Simulation summary

formula & case & functional & remark & length of the shortest tin–nitrogen bond [Å] & longest Sn–N bond length [Å] & adsorbate–substrate bond distance d(Sn–N) [Å] & z coordinate relative to the highest non-hydrogen atom of the slab without adsorbate [Å] \\
\hline
pristine AlN(10$\bar{1}$0) & Sn atom (in C4H12N2Sn; bonded to 2 N, and to N of the surface) of reacted Sn(NMe2)4 (split into C4H12N2Sn (on Al and N), C2H6N (on Al and N) and C2H6N (on Al)), adsorbate coverage of 0.59 per nm² & r2SCAN+rVV10 & other products may be lower & 2.08 & 2.48 & 2.28 & 2.3 \\